DFT results

[HSE06] PbSr₂Ba₂Te₅ (Amm2): energy of mixing from Sr4PbTe5 and Ba4PbTe5 in the I4/mmm structure = 13.77 meV/atom
[PBEsol] GaPt₂Zr₂ (C2/c), (100) surface plane, 13.3 Å film: work function = 3.92 eV